Calculated properties

Crystal	Symmetry	Theory	Density of states within about 0.4 eV of the Fermi level [states/eV per atom]	Spin polarisation near the Fermi level [%]	Largest spin moment on one atom [μB]
Ta6Mn4CoPd	I4/mmm	rMS-RPBEl	0.589	8.84	1.596